Computed values

compound; space group; case; theory; remark; result
Al4Sb3As; P-43m, no. 215; Be_Al, ordered phase of the alloy; r2SCAN+rVV10 with HSE06 band edges; this method missed its lab check; "highest thermodynamically stable charge state 0.00 e; lowest thermodynamically stable charge state -1 e"
CH3OH* → CH3O* + H* step on rhodium(111) carrying 2.5 preadsorbed N,N'-dimethylacetamidinate (Me-amd) ligands per nm²; -; 1.57 nm² cell, Me-amd: N,N'-dimethylacetamidinate; harmonic transition-state theory on rev-vdW-DF2; this method missed its lab check on clean surfaces' barriers; "log10 k_fwd (s⁻¹) at 200 °C 5.4; log10 k_fwd (s⁻¹) at 300 °C 6.4; log10 k_fwd (s⁻¹) at 400 °C 7.2; log10 k_b (s⁻¹ per site, unit coverages) at 300 °C 6.7"